Calculated properties

CH3C(CH3)O on Ru(0001) was studied in detailed balance with unit sticking on r2SCAN+rVV10//rev-vdW-DF2 (remark: the same calculation in rev-vdW-DF2 missed its lab check on binding energies), where its log10 of the desorption rate constant in s⁻¹ at 200 °C equals 4.6, its log10 of the desorption rate constant in s⁻¹ at 300 °C equals 7.0 and its log10 of the desorption rate constant in s⁻¹ at 400 °C equals 8.6.
the gas-phase dissociative electron attachment e⁻ + La(iPrCp)3 → La(iPrCp)2⁻ + iPrCp was studied in ωB97M-V//ωB97X-D3(BJ) (remark: not checked against measurements; a ground state's spin is unsure; spin-contaminated), where its reaction threshold energy from thermochemistry at 0 K equals 4.11 eV.
nitrogen impurity at the Σ5 (310)[001] symmetric tilt boundary in fcc copper (1.24 at/nm² of solute) was studied in DFT-r2SCAN (remark: this method missed its lab check), where its lowest segregation energy E_seg,min with respect to the most stable solute site in bulk Cu (negative if bound) equals -0.92 eV.
the second transition state in the aqueous cleavage of the Hf-O bond of Hf(OH)3-OHf(OH)3 (a cluster model of HfO2) by acetic acid (3 further explicit waters, etchant at 1 mol/L, a path on which the metal first binds the new group; at this point: H transfer) was studied in ωB97M-V/SMD//B3LYP-D4, where its Hf–O(leaving group) Wiberg bond index equals 0.26, its IAO atomic charge at the Hf centre equals 1.72 e and its IAO partial charge of the leaving oxygen atom equals -0.74 e.
An H atom (neighbours Zn at 1.66 Å (which has 3 O), In at 1.82 Å (4 O); nearest O at 2.37 and 2.72 Å) at an O vacancy holding one H (charge -1; as H on metal; the missing O was bonded to 3 In and 1 Zn; nearest metals Ga at 1.6 Å, In at 1.7 Å, In at 2.4 Å, Zn at 3.0 Å and In at 3.6 Å) in amorphous In-Ga-Zn-O (In:Ga:Zn = 2:1:1) was studied in HSE06 on r2SCAN geometries (remark: such values missed their lab check, which had only other elements; a learned potential made the glass; metals trap two of the electrons, and in HSE06 such forms are almost never as stable as charge +1), where its NQCC C_Q for ²H equals 0.065 MHz and its quadrupolar asymmetry parameter ηQ equals 0.43.
An O vacancy holding two H (charge +1; as two H on metals; the missing O was bonded to 1 In and 3 Zn; nearest metals Zn at 1.9 Å, Zn at 2.1 Å, Zn at 2.2 Å, In at 2.4 Å and Zn at 3.0 Å) in amorphous indium-zinc oxide (1:3 In:Zn) was studied in DFT-HSE06 (remark: not checked against measurements; a learned potential made the glass; the structure isn't a minimum in HSE06), where its ΔE vs. the mean of the q+1 and q−1 charge states (state q never stable if ΔE > 0) equals 2.25 eV.
a rutile TiO2 supercell (8 formula units) containing 1 oxygen vacancy and 2 Sc substituting for Ti (lowest arrangement found, (110) film clamped to the lattice of IrO2, space group Imm2, the ideal rutile cell's axes a ≤ b, single domain at 0 K and fixed strain) was studied in DFT (LDA) (remark: the same calculation in r2SCAN+rVV10 missed its lab check; for one orientation of the dopants; r2SCAN+rVV10 missed a lab check of how strain shifts anatase's soft mode; undoped rutile TiO2 comes out much too soft), where its field-induced polarization perpendicular to the film at 1 MV/cm, for the softer field polarity equals 1.85 μC cm⁻² and its stored energy density at an out-of-plane field of 1 MV/cm in the softer direction equals 0.93 J/cm³.
CsHgBr3 (Pm-3m, no. 221) (cell and coordinates from the r²SCAN meta-GGA) was studied in DFT-r2SCAN (remark: without dispersion, so weakly bound layers or chains may lie too far apart), where its resistivity–mean free path product, constant-λ approximation equals 137 ×10⁻¹⁶ Ω m².